## tetragonal gamma-lithium aluminum oxide
r2SCAN results
ρ: 2.63 g/cm^3
energy above the convex hull of competing phases: 14 meV atom⁻¹
E_coh: 5.67 eV atom⁻¹
lab value: density = 2.55 g/cm³ (γ)

## Cu2BeSiTe4 (space group No. 121)
AMSET without the carriers' screening of phonons (r²SCAN's bands fitted to HSE06's, with spin-orbit coupling) results
AMSET hole drift mobility at T = 600 K: 219 cm²/Vs
p-type PF_max (AMSET, 600 K): 31.9 μW/(cm K²)
p-type Seebeck coefficient S (10¹⁹ cm⁻³, 600 K, AMSET): 311 uV/K
maximum p-type thermoelectric figure of merit at 600 K (assumed κL): 0.93
hole mobility μh at 600 K along the second-highest-mobility axis (AMSET): 224 cm²/Vs
Fröhlich scattering rate for holes in the pristine material at 600 K: 16.8 per ps

## Sr4SnN4 (space group No. 2), (-113)-oriented surface
r²SCAN+U results
surface energy per unit area: 0.8 J m-2

## Hf3SnN (space group Cmcm)
r2SCAN results
K0: 155 GPa

## Zr2Se3S3 (space group No. 6)
r²SCAN+rVV10 results
formation energy from the elements: -1.4 eV atom⁻¹

## Sc11Ni4Al9 (space group No. 65)
r2SCAN results
magnetic moment per atom: 0.0 μ_B/atom

## SnGe4O9 (space group No. 5)
MPB, on r²SCAN with the gap of HSE06 results
smallest centre-to-centre separation of a waveguide pair at λ = 532 nm: 1031 nm

## Ta3Al (space group No. 63), element: Al
r²SCAN, with a core hole results
mean Al 2p3/2 core-level binding energy from core-hole calculations: 71.67 eV
span of 2p3/2 XPS binding energies over all aluminum sites: 0.00 eV